formula  symmetry  functional  300 K resistivity of 8-nm-wide square nanowires calculated with the r²SCAN functional [μΩ-cm]
Zr2CS MAX phase  -  DFT (r2SCAN)  37.5
AcRuGe  P4/nmm, no. 129  DFT (r2SCAN)  52.3
InSn  Pmmm, no. 47  DFT (r2SCAN)  18.8
NiCuAl2Si2  R3m, no. 160  DFT (r2SCAN)  22.5
LaPtSb  P6_3mc, no. 186  DFT (r2SCAN)  112.7
TiNiBe4  P-6m2, no. 187  DFT (r2SCAN)  22.4
HfTiZnB2  Amm2, no. 38  DFT (r2SCAN)  28.5
SrNiP  P63/mmc  DFT (r2SCAN)  21.0